{"compound": "unsupported (0001) slab of corundum-type α-Al2O3 (space group R-3c) containing 7 cation layers", "system": "4.8 × 4.8 × 13.0 Å indexing cell, p(2×2), bare, 2 Ca_Al with 1 V_O per 78 Å² cell, surface-cation-layer dopants", "method": "one-shot HSE06 on r2SCAN+rVV10 orbitals and geometries", "remark": "not checked against measurements", "solution energy (taking up rock-salt CaO and giving off corundum) [eV per Ca]": 0.197}